Zn at the Cu position (ZnCu) in intermetallic LaCu4Ga in F-43m (substituted fraction x = 1/16) was studied in MACE-MPA-0 (machine-learned potential), where its substitution energy equals 0.0 eV. A neutral C vacancy in NbMo3C2N2 in P-6m2 (32-atom cell) was studied in r2SCAN, where its density of states within about 0.4 eV of the Fermi level equals 0.315 states/eV per atom. Within PBEsol, a neutral N vacancy defect (VN) (6-fold site) in hafnium zirconium titanium nitride Hf3Zr3TiN8 in R-3m (60-atom cell, μi = μi(pure element)) (remark: doubtful) is found to have a formation energy of 4.1 eV. the barium gallium germanide Ba3Ga2Ge2 in Immm was studied in PBEsol, where its volume equals 30 Å³/atom. Mn4Co8ZnIn3 in Pm-3m was studied in PBEsol+DMFT, where its largest lasting moment of a d shell in the paramagnet equals 3.543 μB and its largest instantaneous moment of a d shell equals 3.695 μB. intermetallic Ba2PtZn3Ga4 in P-4m2 was studied in r2SCAN, where its lattice constant a equals 4.531 Å and its lattice constant c equals 10.63 Å. Re at the Sc position (ReSc) in scandium carbide Sc2C in P-3m1 (substituted fraction x = 1/18) was studied in r2SCAN, where its density of states within about 0.4 eV of the Fermi level equals 0.770 states/eV per atom. Within SCAN, the barium zirconium oxide Ba3Zr2O7 in I4/mmm is found to have a calculated band gap of 3.7 eV. The (101) surface of Hf2MoSi2 in P4/mbm (11.4 Å film) was studied in optB88-vdW, where its density of states within about 0.2 eV of the Fermi level equals 0.520 states/eV per atom. In3PAs2 in Imm2 was studied in PET-MAD-S 1.6 (machine-learned potential), where its lowest optical phonon at the zone centre (negative if imaginary) equals 55.53 cm⁻¹. Within optB88-vdW, I at the Te position (ITe) (site 3 of 3) in Sr2GeTe4 in Ama2 (substituted fraction x = 1/16) (remark: doubtful: it includes the strain energy of another functional's geometry) is found to have a substitution energy of -0.5 eV. TlIn4I5 in Immm was studied in HSE06, where its calculated widest gap near the Fermi level equals 1.855 eV and its calculated gap between filled and empty levels equals 1.855 eV.